Calculated properties

TPSS run on ordered Hf0.25Zr0.25Ti0.5N [P4/mmm] finished: density of states within about 0.2 eV of the Fermi level = 0.409 states/eV per atom
DFT-PBE run on hcp elemental cadmium [P6_3/mmc] finished: density of states within about 0.2 eV of the Fermi level = 0.226 states/eV per atom, mean Fermi velocity = 13.91 10⁵ m/s
DFT (LDA) run on Ti2CGe MAX phase [P63/mmc] finished: density of states within about 0.2 eV of the Fermi level = 0.381 states/eV per atom
DFT-PBEsol run on titanium niobium carbide TiNbC2 [P4/mmm] finished: density of states within about 0.2 eV of the Fermi level = 0.317 states/eV per atom, mean Fermi velocity = 6.305 10⁵ m/s, shear modulus (Hill average) = 213.2 GPa, Young's modulus (Hill average) = 515.7 GPa, elastic constant C11 = 570.0 GPa, elastic constant C12 = 194.1 GPa
DFT (LDA) run on TiRhNiAl intermetallic [P4mm] finished: density of states within about 0.2 eV of the Fermi level = 0.859 states/eV per atom, mean Fermi velocity = 3.012 10⁵ m/s
DFT-PBEsol run on Ta2VCN2 [P3m1] finished: density of states within about 0.2 eV of the Fermi level = 0.487 states/eV per atom, shear modulus (Hill average) = 215.8 GPa, Young's modulus (Hill average) = 532.0 GPa, elastic constant C11 = 604.1 GPa, elastic constant C12 = 202.2 GPa, elastic constant C13 = 138.3 GPa
DFT-PBEsol run on hcp Mg [P63/mmc] finished: density of states within about 0.2 eV of the Fermi level = 0.376 states/eV per atom, mean Fermi velocity = 9.939 10⁵ m/s, shear modulus (Hill average) = 20.06 GPa, Young's modulus (Hill average) = 51.17 GPa, elastic constant C11 = 65.70 GPa, elastic constant C12 = 27.30 GPa [lab value: shear modulus = 17 GPa (298 K, annealed), Young's modulus = 45 GPa (hcp, 298 K), C11 = 58.6 GPa (single crystal), C12 = 25.7 GPa (hexagonal, single crystal, 298 K)]
TPSS run on B2 VRu [Pm-3m], +1.8% [001]/[110] shear strain finished: density of states within about 0.2 eV of the Fermi level = 1.562 states/eV per atom, mean Fermi velocity = 3.091 10⁵ m/s, energy relative to the unstrained cell = 1.625 meV/atom, shear stress = 2.096 GPa
DFT (LDA) run on WIr2Ti [P4/mmm] finished: density of states within about 0.2 eV of the Fermi level = 0.844 states/eV per atom, mean Fermi velocity = 4.182 10⁵ m/s
DFT-PBEsol run on PtAl [Pnma], on the lattice of PtSi finished: density of states within about 0.2 eV of the Fermi level = 0.342 states/eV per atom
DFT-PBE run on WSiC2 [P6_3mc] finished: density of states within about 0.2 eV of the Fermi level = 0.350 states/eV per atom
DFT (r2SCAN) run on Heusler TiRu2Al [Fm-3m] finished: density of states within about 0.2 eV of the Fermi level = 0.855 states/eV per atom, mean Fermi velocity = 3.463 10⁵ m/s, Drude plasma energy (mean over directions) = 4.862 eV, resistivity times mean free path, ρλ (mean over directions) = 8.342 10⁻¹⁶ Ω m²
rev-vdW-DF2 run on ScPt [Pm-3m], on the lattice of ScRu finished: density of states within about 0.2 eV of the Fermi level = 0.581 states/eV per atom, mean Fermi velocity = 7.759 10⁵ m/s
DFT-PBEsol run on ZrTa3C4 [Pmmm] finished: density of states within about 0.2 eV of the Fermi level = 0.319 states/eV per atom, shear modulus (Hill average) = 222.3 GPa, Young's modulus (Hill average) = 540.5 GPa, Poisson's ratio (Hill average) = 0.215, longitudinal speed of sound in a polycrystal = 7.007 km/s, transverse speed of sound in a polycrystal = 4.220 km/s
WC run on tantalum molybdenum nitride TaMo3N4 [P-6m2] finished: density of states within about 0.2 eV of the Fermi level = 0.329 states/eV per atom
DFT-PBE run on SnAu5 intermetallic [F-43m] finished: density of states within about 0.2 eV of the Fermi level = 0.580 states/eV per atom
DFT (LDA) run on CSi7 [P-4m2] finished: density of states within about 0.2 eV of the Fermi level = 0.054 states/eV per atom
DFT (LDA) run on lithium silver germanide LiAg2Ge [Fm-3m], with the lattice vectors of LiCu2Ge finished: density of states within about 0.2 eV of the Fermi level = 0.194 states/eV per atom, mean Fermi velocity = 12.75 10⁵ m/s
DFT (r2SCAN) run on cubic lutetium dihydride finished: density of states within about 0.2 eV of the Fermi level = 0.181 states/eV per atom, mean Fermi velocity = 7.697 10⁵ m/s, Drude plasma energy (mean over directions) = 5.270 eV, resistivity times mean free path, ρλ (mean over directions) = 13.91 10⁻¹⁶ Ω m²
DFT-PBE run on CuAl2-type AgIn2 finished: density of states within about 0.2 eV of the Fermi level = 0.416 states/eV per atom
WC run on AgCuAl2 intermetallic [P3m1] (remark: doubtful) finished: density of states within about 0.2 eV of the Fermi level = 0.271 states/eV per atom
DFT-PBE run on rock-salt zirconium(III) nitride [Fm-3m] finished: density of states within about 0.2 eV of the Fermi level = 0.339 states/eV per atom, mean Fermi velocity = 10.06 10⁵ m/s
DFT-PBE run on Mg2La [Fd-3m] finished: density of states within about 0.2 eV of the Fermi level = 0.907 states/eV per atom
DFT-PBEsol run on TaN [P-62m] (remark: doubtful) finished: density of states within about 0.2 eV of the Fermi level = 0.096 states/eV per atom